Calculated properties

crystal, space group, functional, energy of formation [eV/atom]
BaY3Al8, "P3m1, #156", OFR2, -0.43
ZnIn2GeN4, "I-42m, #121", DFT-LDA, -0.44
Li2InBS4, "I-4, #82", GGA-PBEsol, -0.88
Ca2Sc2O5, P4/mmm, HSE, -3.23